BOF (Cm)
functional: r²SCAN+rVV10
2p-projected electron count per B site in the occupied bands: 1.0
mean energy of the filled boron 2p states measured from the valence band edge: -4.20 eV
2p-projected electron count per O site in the occupied bands: 4.9
mean energy of the filled oxygen 2p states measured from the valence band edge: -2.33 eV
2p-projected electron count per F site in the occupied bands: 5.5
mean energy of the filled fluorine 2p states measured from the valence band edge: -3.00 eV

Hf3Mo2Pd (Cmmm)
functional: DFT (r2SCAN)
5d-projected electron count per Hf site in the occupied bands: 2.9
occupied Hf 5d band centre relative to EF: -1.91 eV
4d-projected electron count per Mo site in the occupied bands: 5.5
occupied Mo 4d band centre relative to EF: -1.47 eV
4d-projected electron count per Pd site in the occupied bands: 9.1
occupied Pd 4d band centre relative to EF: -3.85 eV